{"compound": "In3Mg6Sr2", "space_group": "P-62m", "method": "r2SCAN", "ε1 at 633 nm": -6.9, "absorptive part ε2 of the complex permittivity for 633 nm light": 14}
{"compound": "Sc5Rh3", "space_group": "P63/mcm", "method": "r2SCAN", "first-neighbor distance r(Sc–Rh) [Å]": 2.73}
{"compound": "NiCu2Se2", "space_group": "Ibam", "method": "r2SCAN", "average Bader charge of Cu [e]": 0.45, "average Bader charge of Ni [e]": 0.26, "average Bader charge of Se [e]": -0.58}
{"compound": "CaZrSi6O15·2H2O", "space_group": "C2/m", "method": "r2SCAN", "magnitude of the Zr quadrupole coupling constant [MHz]": 37.4, "highest zero-field quadrupole resonance frequency of the Zr nuclei [MHz]": 10.3}